low-density a-InGaZnO4 model with ρ = 4.75 g·cm⁻³, Zn atom (bonded to 3 O; 3.38 Å from the defect) at an O vacancy holding one H (charge -1; as H on metal; the missing O was bonded to 3 In; nearest metals In at 2.0 Å, In at 2.2 Å, In at 2.3 Å, Ga at 3.2 Å and Zn at 3.6 Å) by LAK on r²SCAN geometries (remark: such values missed their lab check; a learned potential made the glass; it may ionize in a larger cell; metals trap two of the electrons, and in HSE06 such forms are almost never as stable as charge +1) → ⁶⁷Zn quadrupolar coupling constant C_Q 51.6 MHz
clean (0001) facet of Ru, reaction Ru(EtCp)2 → C14H17Ru* + H* (by C-H scission; Ru(EtCp)2 = bis(ethylcyclopentadienyl)ruthenium) at a full inhibitor layer of thiophene (bound by thiophene → C4H4S*; 2.5 per nm²), less one molecule per cell,, 1.57 nm² surface unit cell by r²SCAN+rVV10 (remark: an unconfirmed saddle) → Bader atomic charge of the Ru atom taking part in the reaction, at the transition state 0.14 e, Bader atomic charge of the C atom taking part in the reaction, at the transition state -0.26 e, Bader atomic charge of the H atom taking part in the reaction, at the transition state -0.06 e
free-standing (101) slab of tetragonal (P42/nmc) ZrO2 with 8 cation layers, 4 O removed from each face of the 45 Å² slab cell with 2 F added for each one, indexed using cell edges of 3.6, 3.6 and 5.2 Å by one-shot HSE06 on r²SCAN+rVV10 orbitals and geometries (remark: this method missed its lab check; it may have no barrier to the lower form; only metastable; the k-mesh can miss a band edge) → ionisation potential from the bulk valence band maximum at the higher-vacuum-level face 9.97 eV, IE from the bulk valence band edge (lower-E_vac face) 9.94 eV
an interstitial N2 molecule in amorphous In-Zn oxide (In:Zn = 5:1), at a site beside a void where it rests at charge 0 as an N2 molecule, with N bonded to In at 2.53 Å, and N bonded to In at 2.57 Å, Fermi level at the conduction band minimum, against N2 gas by DD-PBE0 (remark: a learned potential made the glass; not checked against measurements; without dispersion; one site in one model; includes a lasting rearrangement of the glass) → energy of formation for charge state 0 1.41 eV
amorphous In-Ga-Zn oxide (In:Ga:Zn = 2:1:3), O atom (bonded to 1 In and 2 Zn; to 1 In and 3 Zn without the defect; 3.33 Å from the defect) at an O vacancy (charge 0; the missing O was bonded to 1 In and 2 Zn; nearest metals In at 1.2 Å, Zn at 2.3 Å, Zn at 2.4 Å, In at 3.0 Å and Zn at 3.1 Å) by HSE06 on r²SCAN geometries (remark: such values missed their lab check; a learned potential made the glass; includes a lasting rearrangement of the glass) → ¹⁷O quadrupolar coupling constant C_Q 3.60 MHz
gas-phase reaction VF → V + F by ωB97M(2)//PBE0-D3(BJ) (remark: a ground state's spin is unsure) → bond dissociation enthalpy (BDE) at 298 K 539.5 kJ/mol
wurtzite-structure GaN with 50% of its cation sites occupied by Er, cell and ions relaxed to zero stress, single Ga24Er24N48 SQS cell by PBEsol (remark: not checked against measurements) → static k value perpendicular to the c-axis at fixed strain 12.80, static dielectric constant along c at fixed strain 16.37
pristine p(2×2)-reconstructed Ge(100) with buckled dimers, C atom (in C2H6Al; bonded to 3 H and Al; one of 2 alike) of reacted AlMe3 (split into C2H6Al (on Ge) and CH3 (on Ge)), coverage 0.78 × 10¹⁴ cm⁻² by PBEsol ΔSCF on r²SCAN+rVV10 geometries (remark: not checked against measurements; other products may be lower) → C 1s XPS chemical shift vs. gas-phase Al(CH3)3 (its C bonded to 3 H and Al) -1.09 eV
HCN* -> CN* + H* on IrSi(011) with Si termination, in the b < a < c setting by r²SCAN+rVV10//rev-vdW-DF2 (remark: the same calculation in rev-vdW-DF2 missed its lab check) → activation energy from the adsorbed reactant 1.12 eV, apparent activation barrier, referenced to the gas-phase reactant -0.45 eV
Al-doped tetragonal (P42/nmc) ZrO2 with Al on 6.25% of cation sites and compensating vacancies on 1.56% of O sites, +1% biaxial strain relative to the polar phase's (001) plane, lowest-energy orientation for this phase, one Zr30Al2O63 SQS cell by r²SCAN+rVV10 (remark: the tetragonal cell is distorted, and is tetragonal only on average) → effective coordination number of Al 4.0, average length of bonds to Al 1.808 Å, effective coordination number of Zr 6.2, average length of bonds to Zr 2.135 Å, effective coordination number of O 3.0, average length of bonds to O 2.111 Å
free-standing (100) slab of tetragonal (P42/nmc) Hf0.5Zr0.5O2 with 8 cation layers, 3.6 × 3.6 × 5.2 Å cell setting, Hf/Zr ordered in alternate layers, 1 O removed per 37 Å² of each surface and 2 F added per atom removed by r²SCAN on r²SCAN+rVV10 geometries (remark: not checked against measurements) → bulk energy difference ΔE, parent phase minus monoclinic (P21/c) phase 113.7 meV per cation
gas-phase reaction BCl3(NHMe2) → BCl3 + HNMe2 by PBE0-D3(BJ) → B-N internuclear distance to the outgoing ligand in the undissociated reactant 1.625 Å, total Wiberg-Mayer bond order to the dissociating ligand 0.71, relaxed force constant of the cleaved bond, before cleavage 208 N/m, Bader charge of the leaving ligand in the reactant 0.09 e, electronic bond dissociation energy without fragment relaxation 269 kJ/mol
amorphous InGaZnO_x (In/Ga/Zn molar ratio 2/1/2), In atom (bonded to 5 O at 2.07 to 2.26 Å), sample 2, generated by quenching, no defect introduced by HSE06 on r²SCAN geometries (remark: such values missed their lab check, which had only other elements; a learned potential made the glass) → ¹¹⁵In quadrupole coupling C_Q (eQV_zz/h) -237 MHz
sapphire (Al2O3), substitutional sodium impurity at the aluminum site by r2SCAN → sodium Bader net charge at a total defect charge of -2 0.84 e
gas-phase ion-pair formation e⁻ + tBu → Me2C=CH2⁺ + H⁻ + e⁻, parent molecule: tert-butyl radical by B2GP-PLYP-D3(BJ)//ωB97X-D3(BJ) (remark: not checked against measurements) → thermochemical threshold E_th(0 K) 9.96 eV
alpha-quartz SiO2, substitutional platinum impurity at the silicon site, charge +1, spin 1/2, about C2 symmetry, nucleus: Si with 4 O at 1.59 to 1.68 Å, 3.15 Å from the atom with the most spin, mean of 2 alike by r²SCAN on HSE06 geometries (remark: the ground state is unsure) → spin density integrated over the atom's Voronoi cell -0.001 electrons
cubic GaN in F-43m, no. 216, four-layer hexagonal inclusion on (111), both interfaces combined by HSE06 on r²SCAN geometries → electron potential-energy step across the fault, towards the cation face 0.383 eV
SiBrCl2* → SiCl2* + Br* on the Si-terminated TaSi2(10-12) surface by optB88-vdW//rev-vdW-DF2 (remark: not checked against measurements) → reaction energy with each species adsorbed separately -0.27 eV
oxygen vacancy near the a-Al2O3/a-InGaZnO4 interface, 2.0 Å into the amorphous Al2O3 from interface 1, total charge +2, reaction: H in the O vacancy + H on a nearby anion → the vacancy + H2 by r²SCAN + harmonic transition-state theory (remark: one path at one site in one model; only H's modes are counted; no tunnelling; not checked against measurements) → k_f,H/k_f,D at 125 °C 3.5, k_f,H/k_f,D at 400 °C 2.3, hydrogen/deuterium rate ratio of the back reaction at 125 °C 2.4, hydrogen/deuterium rate ratio of the back reaction at 400 °C 2.1
otherwise clean Si(001)-(2×1) surface, reaction Ga(C2H5)2* → GaC2H5* + H* + C2H4(g) (β-hydride elimination; the group's β H atom goes to a surface Si atom that is three or more bonds from its site) at the two atoms of one dimer (Si-Ga(C2H5)2 and Si-H), surface cell area 2.36 nm² by HSE06-D3(BJ)//r²SCAN+rVV10 (remark: not checked against measurements; the initial surface has a lower form; the surface rearranged as it relaxed) → ΔE_rxn (separated products) 0.14 eV, energy of reaction to the adsorbed products (desorption not included) -0.32 eV
neutral Se atom interacting with a neutral Lu atom in vacuum, head-on approach along the lowest potential curve found, at the stated c.m. energy by scalar-relativistic Hartree-Fock (remark: not checked against measurements) → classical turning point at 1 eV 1.931 Å, classical turning point at 3 eV 1.856 Å, classical turning point at 10 eV 1.687 Å, classical turning point at 30 eV 1.448 Å, classical turning point at 100 eV 1.151 Å, classical turning point at 300 eV 0.903 Å
4H-SiC in P63mc, Mg on Si's site next to interstitial H, 4H polytype, charge +1, spin 1, on the quasi-cubic site of Si, about Cs symmetry, nucleus: Si with 4 C at 1.85 to 1.88 Å, 1.85 Å from the atom with the most spin, mean of 2 alike by r²SCAN on HSE06 geometries → spin density integrated over the atom's Voronoi cell -0.002 electrons
a-TiO2 with an OH site density of 4.1 sites/nm², reaction O-H* + Ru(dmpd)2 → O-Ru(dmpd)* + Hdmpd (Ru(dmpd)2 = bis(2,4-dimethylpentadienyl)ruthenium), at a gas pressure of 10 Pa, in a 1.46 nm² simulation cell by transition-state theory on optB88-vdW//r²SCAN+rVV10 (remark: r2SCAN+rVV10 missed its lab check on sticking probabilities; one patch of a glass that a learned potential made; the product can fall back, so it assumes a further step that takes 1 s) → log₁₀ of the net reaction rate per surface site (s⁻¹) at 150 °C, side reactions ignored 1.2, log₁₀ of the net reaction rate per surface site (s⁻¹) at 250 °C, side reactions ignored 3.3, log₁₀ of the net reaction rate per surface site (s⁻¹) at 350 °C, side reactions ignored 3.6, log₁₀ of the net reaction rate per surface site (s⁻¹) at 450 °C, side reactions ignored 3.5
surface-bound CH3C(C)CH2 on (001)-oriented, Mo/N-terminated beta-phase Mo2N by optB88-vdW//rev-vdW-DF2 (remark: the same calculation in rev-vdW-DF2 missed its lab check) → formation energy with CH4(g) and H2(g) as reference states 2.69 eV
wurtzite-phase AlN (0001) layer between two grounded O-terminated IrO2 (101) contacts, 8 cation planes thick, rutile IrO2 strained to fit the film, single domain, polarized from bottom to top, with one N moved from the film's outermost layer into the electrode at the top interface, one per 50 Å², neutral cell, planes counted from the interface that the polarization points away from by r²SCAN+rVV10 (remark: not checked against measurements; an electrode reconstructed; the vacancy moved or changed its form; the defect is spread over several sites) → out-of-plane component of the cation–anion relative polar displacement for cation layer 7 0.55 Å, out-of-plane component of the cation–anion relative polar displacement for cation layer 8 0.74 Å
cubic Al3Sc in Pm-3m, no. 221, substitutional germanium impurity at the scandium site by PBEsol (remark: not checked against measurements) → defect formation energy relative to the lowest-energy Ge site at the Al-rich limit where a native defect becomes spontaneous 0.29 eV, defect formation energy relative to the lowest-energy Ge site at the Sc-rich limit where a native defect becomes spontaneous 3.67 eV, formation energy above that of the most favorable Ge site, for chemical potentials at the middle of their allowed range 1.98 eV
the aqueous cleavage of the Si-N bond of Si(OH)3-NHSiH3 (a cluster model of silicon nitride) by NH2O⁻, 3 further explicit waters, etchant at 1 mol/L, associative path by B3LYP-D4/C-PCM (remark: this method missed its lab check; ωB97M-V's Si-N barriers are far below those from measured etch rates) → ΔG at 25 °C from the lower to the upper of the two points defining the ωB97M-V barrier 75.8 kJ/mol
vacancy-compensated Nd-doped Hf0.5Zr0.5O2 (monoclinic, P21/c) with 18.8% Nd on cation sites and 4.69% vacancies on O sites, cell and ions relaxed to zero stress, single Hf13Zr13Nd6O61 SQS cell by r²SCAN+rVV10 (remark: a more distorted form of the stress-free monoclinic phase is lower) → average dynamical charge of Nd, Born (transverse) 4.07 e, average dynamical charge of Hf, Born (transverse) 5.15 e, average dynamical charge of Zr, Born (transverse) 5.14 e, average dynamical charge of O, Born (transverse) -2.59 e
amorphous InGaZnO_x (In/Ga/Zn molar ratio 1/3/2), O atom (bonded to 2 Ga and 1 Zn; 3.97 Å from the defect) at an O vacancy holding one H (charge -1; as H on metal; the missing O was bonded to 3 Ga and 1 Zn; nearest metals Ga at 2.0 Å, Ga at 2.2 Å, Ga at 2.4 Å, Zn at 2.4 Å and Ga at 3.0 Å) by r2SCAN (remark: such values missed their lab check; a learned potential made the glass; it may ionize in a larger cell; metals trap two of the electrons, and in HSE06 such forms are almost never as stable as charge +1; includes a lasting rearrangement of the glass) → ¹⁷O quadrupolar coupling constant C_Q 5.11 MHz, quadrupolar asymmetry parameter η_Q 0.83
Ge dangling bond with three Ge back-bonds in the near-interface region of Ge(001) covered by Al2O3, interface 2 (lower Ge(001) face in contact with Al2O3), 0.5 Å into the Ge by r2SCAN (remark: one site in one model; shallow levels aren't counted) → q for all E_F within the Ge band gap -1 e
one rhodium atom on a free-standing graphene sheet with a double-vacancy defect, at the saddle point for penetration through the sheet by r²SCAN+rVV10 (remark: the spin state depends on the k-mesh) → Rh magnetic moment (Hirshfeld) 0.30 Bohr magnetons, net spin moment 0.99 Bohr magnetons
carbon-doped oxide (SiCOH) with one CH3 per Si (amorphous Si22C22O33H66 model), reaction Si-O + HF → Si-F + H-O of one molecule with one Si-O bond, at one Si–O–Si linkage of 132°, 1.63 Å breaking bond selected for a low-energy saddle point, target Si bonded to 3 O and 1 C, leaving O to 2 Si by PBE0-D3(BJ) on r²SCAN+rVV10 geometries (remark: barely checked against measurements; the glass is a bond-switching model; probably about 0.2 eV too low, to judge by coupled cluster on molecules; the highest of 2 saddles; a higher saddle may lie on the way) → ΔE‡ (relative to the separated gas molecule and glass) 0.70 eV, activation energy relative to the molecule's lowest-energy state next to the bond 1.18 eV